DFT results

According to ωB97X-D3(BJ), gaseous WOCl4(OMe2)⁺ (doublet, cation of: tetrachloro(dimethyl ether)oxotungsten) has a smallest ∠(Cl–W–O) of 80 degrees, a maximum Cl-W-O angle of 99 degrees and a ∠O–W–O of 175 degrees.